Computed values

Formula; Space group; Theory; Energy above hull [meV/atom]; Cohesive energy [eV/atom]; Density [g/cm³]; Formation energy with spin-orbit coupling [eV/atom]
monoclinic Ba2BiNpO6; C2/m; DFT (r2SCAN); 28; 5.57; 7.96; -2.757